Relaxed structures from a DFT study of cyclo[C(CH3)(SiCl)CHCHCHCH] adsorbed on Sc/Si-terminated ScSi(010) (axes c < a < b)

They can include metastable forms and reference structures, such as a clean host or a free molecule. Learned potentials proposed many of the starting structures, and made any amorphous part.

A slab (C6ClH7Sc32Si33), relaxed in rev-vdW-DF2 with the first 32 atoms held:
79
Lattice="10.8048 0 0 -0.896 10.7675 0 0 0 27.5" pbc="T T F"
Sc 0.619 0.673 6
Sc 6.022 0.673 6
Sc 3.096 3.365 6
Sc 8.499 3.365 6
Sc 0.171 6.057 6
Sc 5.574 6.057 6
Sc 2.648 8.749 6
Sc 8.051 8.749 6
Si 3.321 0.673 6.562
Si 8.723 0.673 6.562
Si 0.395 3.365 6.562
Si 5.798 3.365 6.562
Si 2.873 6.057 6.562
Si 8.275 6.057 6.562
Si -0.053 8.749 6.562
Si 5.35 8.749 6.562
Si 4.559 2.019 8.182
Si 9.961 2.019 8.182
Si 1.634 4.711 8.182
Si 7.036 4.711 8.182
Si 4.111 7.403 8.182
Si 9.514 7.403 8.182
Si 1.186 10.095 8.182
Si 6.588 10.095 8.182
Sc 1.858 2.019 8.744
Sc 7.26 2.019 8.744
Sc 4.335 4.711 8.744
Sc 9.738 4.711 8.744
Sc 1.41 7.403 8.744
Sc 6.812 7.403 8.744
Sc 3.887 10.095 8.744
Sc 9.289 10.095 8.744
Sc 9.973 2.004 10.936
Sc 1.656 4.666 10.927
Sc 4.118 7.378 10.91
Sc 1.155 10.089 10.925
Sc 6.61 10.111 10.918
Sc 4.562 2.053 10.955
Sc 7.032 4.732 10.973
Sc 9.482 7.404 10.953
Si 1.377 7.353 11.432
Si 3.911 10.126 11.44
Si 1.876 1.991 11.548
Si 7.258 2.042 11.527
Si 9.738 4.7 11.473
Si 6.793 7.418 11.526
Si 9.288 10.091 11.533
Si 4.344 4.709 11.586
Si 2.611 8.748 12.844
Si 6.014 0.676 13.088
Si 8.518 3.4 13.127
Si 0.209 6.004 13.056
Si 7.999 8.793 13.112
Si 0.622 0.618 13.204
Si 3.103 3.349 13.188
Si 5.593 6.08 13.166
Sc 8.697 0.702 13.635
Sc 0.404 3.346 13.579
Sc 3.34 0.536 13.719
Sc 2.872 6.183 13.694
Sc 5.199 8.759 13.678
Sc 8.359 6.136 13.772
Sc -0.016 8.619 13.872
Sc 5.837 3.347 13.991
Si 2.678 8.735 15.124
H 7.578 0.427 15.773
H 8.844 1.763 15.822
Cl 9.403 7.251 15.786
C 6.804 2.417 16.14
H 4.949 1.17 16.218
C 7.886 1.387 16.246
C 5.402 2.163 16.169
C 6.976 3.83 16.188
C 4.724 3.408 16.256
H 3.648 3.542 16.328
H 7.934 4.346 16.257
C 5.694 4.438 16.267
H 5.497 5.504 16.347
H 8.116 1.126 17.292
